Formula & System & Method & Remark & Charge state of lowest formation energy for E$_{F}$ from E$_{v}$ to E$_{c}$ of 4H-SiC [e] \\
\hline
Si dangling bond (backed by two C and one N) with added SH near the interface of nitrided SiO2 on 4H-SiC(11-20) & 0.7 Å from interface 2, 4H-SiC side & DFT (r2SCAN) & one site in one model; shallow levels aren't counted; a lower structure may be missing & 0.00 \\